Calculated properties

r²SCAN predicts that a fluorine substitutional on arsenic in zinc-blende gallium arsenide (charge 0) has a Bader charge of one As atom 4.4 Å from the defect center of -0.67 e and an avg. Bader charge (2 Ga sites, 5.3 Å from defect center) of 0.66 e.